Simulation summary

amorphous Y2O3 network, reaction Y-O + NH3 → Y-NH2 + H-O of one molecule with one Y-O bond, initial state with the molecule next to one 2.19 Å bond chosen for a low-lying saddle point, target Y bound to 6 O, departing O bound to 3 Y at 113° and 124° from the bond; r2SCAN+rVV10 (remark: a learned potential made the glass; other bonds change too); d(Y–O) between the attacked and leaving atoms: 2.22 Å; distance between the attacked Y and the N of the molecule: 2.94 Å; internuclear distance r from the transferred H to the N of the attacking molecule: 1.05 Å; distance between the leaving O and the transferred H: 1.73 Å